{"formula": "Ge on Ga's site with added H near the interface of SiO2 on the polar faces of GaN", "case": "at a depth of 3.2 Å in GaN, measured from interface 1 between its Ga face (0001) and SiO₂", "xc": "HSE06 hybrid DFT", "remark": "one site in one model; not checked against measurements", "binding energy of H relative to an interstitial H 4.8 Å into the GaN, EF at the VBM of GaN (positive = bound) [eV]": 0.21, "E_bind(H) w.r.t. H_i 4.8 Å into GaN, positive if bound, EF = E_midgap of GaN [eV]": 0.21, "dissociation energy to interstitial H 4.8 Å inside the GaN, Fermi level at the bottom of the GaN conduction band [eV]": -0.04}